| Formula | Case | Theory | Remark | Result |
|---|---|---|---|---|
| M-phase (P21/c) ZrO2 (001) film with 6 layers of metal ions and vacuum on both sides | 2×1 cell, bare, La–F codoped (1 La for Zr, 1 F for O) per 54 Å² cell, dopants in the middle layers | LDA on r2SCAN+rVV10 geometries | not checked against measurements | solution energy of lanthanum for host + hexagonal La2O3 + HF → La-doped host + monoclinic ZrO2 + H2O -0.950 eV per La; absolute change on doping in the vacuum-level difference between the two faces 0.01 eV |
| a free-standing (010) film of 6 cation layers cut from polar orthorhombic (Pca21) Hf0.5Zr0.5O2 | polar axis c, Hf and Zr in alternate planes, 2×1 cell, bare, doped with 1 La for Hf and 1 interstitial H per 53 Å² cell, dopants in the second cation layer | r2SCAN on r2SCAN+rVV10 geometries | not checked against measurements | solution energy relative to hexagonal La2O3, H2O and monoclinic HfO2 -0.901 eV per La; doping-induced shift of the dopant-side vacuum level relative to the far-side vacuum level -0.03 eV |